compound & symmetry & system & functional & remark & result \\
\hline
Zn₂GeSiN₄ & P2₁ & missing Ge atom & r2SCAN with HSE06 band edges & - & transition level above valence band (+2/+1) 1.29 eV; transition level below conduction band (+2/+1) 2.86 eV; transition level above valence band (+1/0) 1.92 eV; transition level below conduction band (+1/0) 2.24 eV; transition level above valence band (0/-1) 2.56 eV; transition level below conduction band (0/-1) 1.60 eV \\
ZrBr & R3̄m & - & r2SCAN+rVV10 & - & layer spacing in the crystal 9.37 Å; shortest contact between layers 3.85 Å \\
baddeleyite-type HfO₂ & - & F–N complex (F_O–Nᵢ) & HSE06 hybrid DFT & F_O–N_i(-2) can rearrange into a lower defect; F_O–N_i can rearrange into a lower defect; at or just beyond a band edge in HSE06 & transition level above valence band (-2/-4) 5.78 eV; transition level below conduction band (-2/-4) -0.10 eV \\
Mg3Sn2O7 & Cmc21 & (110) surface, ending in O over Sn, O and MgO, from the bulk band edges & r2SCAN meta-GGA & - & ionization energy 7.24 eV \\